- Mn₃CrGa₂ (Amm2): DFT-PBEsol average volume per atom 11 Å³/atom